Ga4SeTe5 (Cm), at 4 GPa; r2SCAN+D3(BJ); density ρ: 6.726 g/cm3; average nearest-neighbor distance ⟨dNN⟩: 2.654 angstrom
RbLaMnO₃ (Imm2), at 2 GPa; PBE; DOS near EF (about ±0.2 eV): 0.169 states/eV per atom; spin polarisation of the electronic states near the Fermi level: -12.90 %; largest atomic spin magnetic moment: 3.237 μ_B
GeP, nanosheet, -2.4% in-plane biaxial strain; PW91; E_vac − E_VBM: 5.4 eV
MgHgZn2S4 (P3m1), +2.4% biaxial strain in the (0001) plane; PBE; atomic volume: 23 A^3/atom
15R-SiC; r2SCAN (remark: doubtful: it includes the strain energy of another functional's geometry); enthalpy of formation: -0.4 eV/atom [experiment: formation enthalpy = -65.6 kJ/mol (15R, 298 K)]
anatase-type ZrO2 (I41/amd); PBE (remark: doubtful); directionally averaged hole effective mass (harmonic mean): 1.189 m₀
SnPbGe₂ (Pmn2₁); PBE; atomic volume: 32 A^3/atom
Mo2S3Se (P3m1), +1.5% uniaxial strain along [1-100]; HSEsol; calculated smallest direct gap: 1.815 eV
BiSbS₃, nanosheet, +0.8% in-plane biaxial strain; PET-MAD-S 1.6 (machine-learned potential); strain energy Es: 0.553 meV atom⁻¹; average in-plane stress (tensile positive): 0.387 N/m
NaSb₂NbO₆ (P4mm), at 2 GPa; r2SCAN+rVV10; calculated energy band gap: 0.8 eV
rock salt AlN; PET-OMat-S (machine-learned potential); Hill-averaged shear modulus GH: 187.5 GPa; VRH Young's modulus: 441.3 GPa; C11: 378.7 GPa; C12: 151.8 GPa; C44: 262.6 GPa [experiment: AlN (P63mc): shear modulus = 130 GPa, Young's modulus = 300 GPa (ceramic, 95% purity, zero open porosity)]
Ge3Si3N8 (Pm); r2SCAN; calculated smallest direct gap: 3.798 eV